Calculated properties

Task: estimate the DD-r²SCAN result for Al substituting for C (Al_C) in 4H-SiC (space group P6₃mc) (C(k) site, total magnetization 1 μ_B (q = +4) and 2 μ_B (q = +3)) (remark: it has rearranged away from the named sites; the spin is unsure; one vibration describes it poorly; such values missed their lab check).
Answer: Huang–Rhys factor for lattice relaxation after the charge-state change +3 → +4, evaluated in charge state +4 23, effective phonon energy at charge +4, +4/+3 configuration coordinate 33 meV, Huang–Rhys factor for lattice relaxation after the charge-state change +4 → +3, evaluated in charge state +3 30, effective phonon energy at charge +3, +4/+3 configuration coordinate 33 meV and emission bandwidth at 0 K for electron capture by a center of charge +4 0.26 eV

Task: estimate the DFT (r2SCAN) result for the F-C pair (F_O–C_O) in alpha-quartz SiO₂ (space group P3₂21) (total magnetization (μB): 1 for q = +2, 0 for q = +1, metastable minimum for q = +1) (remark: one charge is never the lowest (negative U); a lower electronic state was found; the pair isn't bound at some charges; one vibration describes it poorly; such values missed their lab check).
Answer: Huang–Rhys factor for lattice relaxation after the charge-state change +1 → +2, evaluated in charge state +2 40, effective phonon energy at charge +2, +2/+1 configuration coordinate 47 meV, Huang–Rhys factor for lattice relaxation after the charge-state change +2 → +1, evaluated in charge state +1 56, effective phonon energy at charge +1, +2/+1 configuration coordinate 38 meV and emission bandwidth at 0 K for electron capture by a center of charge +2 0.57 eV